First-principles data

Compound, Symmetry, System, Method, Result
VFeN2, No. 115, "-3% strain along [100], no Poisson relaxation", MACE-MPA-0 (machine-learned potential), "energy relative to the unstrained cell 7.209 meV/atom; uniaxial stress, positive in tension -8.016 GPa"
Sc8O8STe3, No. 123, -, MACE-MPA-0 (machine-learned potential), volume 15.8 Å³ per atom